Computed values

| Formula | Symmetry | Case | Theory | Remark | Calculated Eg (direct) [eV] | measured |
|---|---|---|---|---|---|---|
| RbSnInF6 | P1 | - | r2SCAN meta-GGA | doubtful | 4.588 | - |
| antifluorite magnesium silicide | - | - | HSE06 hybrid DFT | - | 2.602 | smallest direct gap 2.17 eV |
| Al4BAs3Sb2 | R3m | at 0.5 GPa | PBE0 | - | 0.505 | - |
| KRbMg2As2 | P4mm | - | M06-HF | - | 5.656 | - |
| MgZnS2 | Pna21 | - | HISS | - | 4.584 | - |
| ordered KCuSe0.25S0.75 | Imm2 | - | DD-RSH-CAM | - | 2.074 | - |
| Tl2SnPbBr6 | R3 | - | HSE06 hybrid DFT | - | 2.732 | - |
| LiBeP | P4/nmm | - | PBEsol+D3(BJ) | - | 1.558 | - |